{"compound": "IrNiSn4 (101) surface", "space_group": "P4/mmm", "system": "10.9 Å slab", "method": "DFT (r2SCAN)", "mean distance to the nearest neighbour [Å]": 2.683, "distance between the film's outermost nuclei [Å]": 9.104, "shortest distance between two atoms [Å]": 2.641}
{"compound": "ordered Ga0.7Al0.3 (100) surface", "space_group": "C2/m", "system": "7.4 Å slab", "method": "DFT-PBEsol", "mean distance to the nearest neighbour [Å]": 2.792, "distance between the film's outermost nuclei [Å]": 5.814, "shortest distance between two atoms [Å]": 2.747}